Meep, on r2SCAN with the gap of HSE06 run on monoclinic TlSr2BiO6 in C2/m, No. 12 finished: polarization contrast ratio of the wire grid at a wavelength of 248 nm = 10.7 dB, wire-grid pass-axis transmission (248 nm) = 65 %
Meep, on r2SCAN+U with the gap of HSE06 run on monoclinic Ca2NiTeO6 in P2_1/c, No. 14 finished: polarization contrast ratio of the wire grid at a wavelength of 248 nm = 3.8 dB, wire-grid pass-axis transmission (248 nm) = 87 %
Meep, on r2SCAN+rVV10 run on orthorhombic In3Sb2Te in Immm, No. 71 finished: polarization contrast ratio of the wire grid at a wavelength of 248 nm = 18.0 dB, wire-grid pass-axis transmission (248 nm) = 45 %